[DFT (LDA)] monoclinic Ba3Rh6Zn2Cd in No. 12: density of states within about 0.4 eV of the Fermi level = 0.817 states/eV per atom
[DFT-PBEsol] AlB2-type zirconium boride: density of states within about 0.4 eV of the Fermi level = 0.103 states/eV per atom, Drude plasma energy (mean over directions) = 4.465 eV, Drude plasma energy (in the basal plane) = 4.539 eV, Drude plasma energy (along c) = 4.314 eV, resistivity times mean free path, ρλ (mean over directions) = 22.69 10⁻¹⁶ Ω m², resistivity times mean free path, ρλ (in the basal plane) = 21.95 10⁻¹⁶ Ω m²
[optPBE-vdW] orthorhombic TaNb3Rh4In2 in No. 38: density of states within about 0.4 eV of the Fermi level = 0.821 states/eV per atom, energy of mixing from Ta2Rh2In and Nb2Rh2In in the I4/mmm structure = 0.818 meV/atom
[r2SCAN+D3(BJ)] trigonal NbSn3S8 in No. 164, under 2 GPa: density of states within about 0.4 eV of the Fermi level = 0.287 states/eV per atom
[DFT-HSE06] CuAuSn in P42/mmc: density of states within about 0.4 eV of the Fermi level = 0.320 states/eV per atom, highest zone-centre vibration of the computed cell = 198.3 cm⁻¹
[BEEF-vdW] V3Zn6Al2Ga in C2/m, at 8 GPa: density of states within about 0.4 eV of the Fermi level = 0.386 states/eV per atom
[DFT-PBEsol] hexagonal Lu3ScB8 in No. 191, under biaxial strain of +2% in the (11-20) plane, other dimensions fixed: density of states within about 0.4 eV of the Fermi level = 0.297 states/eV per atom, energy relative to the unstrained cell = 12.62 meV/atom, mean in-plane stress, positive in tension = 9.086 GPa
[r2SCAN+SOC] monoclinic CaY3Au4Li4 in No. 8: density of states within about 0.4 eV of the Fermi level = 0.602 states/eV per atom, energy of mixing from CaAuLi and YAuLi in the Imm2 structure = -6.275 meV/atom
[DFT-PBEsol] LuHfGe4 in Pm: density of states within about 0.4 eV of the Fermi level = 0.288 states/eV per atom, highest zone-centre vibration of the computed cell = 243.5 cm⁻¹
[r2SCAN+SOC] trigonal NbZr3Ti2N6 in No. 164: density of states within about 0.4 eV of the Fermi level = 0.385 states/eV per atom
[rVV10] trigonal Sn2STe3 in No. 164, lattice parameters set to Mo2STe3 values: density of states within about 0.4 eV of the Fermi level = 0.640 states/eV per atom
[LAK] monoclinic Zr4AuIn in No. 10: density of states within about 0.4 eV of the Fermi level = 0.819 states/eV per atom
[DFT-PBEsol] orthorhombic Sm2ZnAl in No. 65: density of states within about 0.4 eV of the Fermi level = 3.735 states/eV per atom, spin polarisation near the Fermi level = 83.15 %, largest spin moment on one atom = 5.644 μB
[DFT (LDA)] rhombohedral In3Ga2B2Bi7 in No. 160: density of states within about 0.4 eV of the Fermi level = 0.223 states/eV per atom
[HSE12] orthorhombic Ba2Br5 in No. 72: density of states within about 0.4 eV of the Fermi level = 0.153 states/eV per atom
[DFT-r2SCAN] tetragonal TaAl2 in No. 123: density of states within about 0.4 eV of the Fermi level = 0.560 states/eV per atom, highest zone-centre vibration of the computed cell = 356.4 cm⁻¹